Compound; Case; Theory; Remark; E_B(Ru 3d5/2) (E_F = 0, calibrated to one experimental line) [eV]; ΔE_B(Ru 3d5/2) relative to the substrate line [eV]
bare Ru(0001) slab; "surface Ru atom (bonded to 9 Ru, and to S of the adsorbate; level with the adsorbate-free surface's top heavy atom; one of 3 alike) beside reacted COS (split into CO (on Ru) and S (on Ru)), θ = 0.99 nm⁻²"; RPBE ΔSCF on r2SCAN+rVV10 geometries; "its lab check passed, but had no case like this; other products may be lower"; 279.75; -0.25